Calculated properties

Calculations on RuLaBa₂O₆ (R3̄) (+2% uniaxial strain along [11-20]) with hybrid DFT (HSE06) (remark: not the ground state; without LO-TO splitting) yield a top zone-centre optical mode of 752 cm-1.